DFT results

full-Heusler Fe2TiSi | fully quasi-harmonic phonons in HSE06 (with r²SCAN's k-mesh correction) | directionally averaged coefficient of linear thermal expansion at 300 K from HSE06 within the full quasiharmonic approximation 6.2 10⁻⁶/K
Bi2W3O10(TeO3)2 in C2/c | fully quasi-harmonic phonons in HSE06 (with r²SCAN's k-mesh correction) | directionally averaged coefficient of linear thermal expansion at 300 K from HSE06 within the full quasiharmonic approximation 9.5 10⁻⁶/K
ZnAl2GeN4 in I-42m, tetragonal | fully quasi-harmonic phonons in HSE06 (with r²SCAN's k-mesh correction) | directionally averaged coefficient of linear thermal expansion at 300 K from HSE06 within the full quasiharmonic approximation 3.5 10⁻⁶/K
Sr3Ga4O9 in P-1 | fully quasi-harmonic phonons in HSE06 (with r²SCAN's k-mesh correction) | directionally averaged coefficient of linear thermal expansion at 300 K from HSE06 within the full quasiharmonic approximation 7.3 10⁻⁶/K